DFT-PBEsol run on In2Ga3AsSb4 [Imm2, No. 44], (010) slab, 6.6 Å film (remark: doubtful) finished: work function Φ = 4.6 eV
DFT-HSE06 run on Ta2Pt4Ni3 [C2/m, No. 12], (001) slab, 15.1 Å film finished: work function Φ = 4.7 eV
DFT-r2SCAN run on LaIrIn2 [Cmcm, No. 63], (001) slab, 8.1 Å film finished: work function Φ = 3.8 eV
DFT-r2SCAN run on Ti2RuNi2Al5 [P4/mmm, No. 123], (110) slab, 4.1 Å film finished: work function Φ = 4.4 eV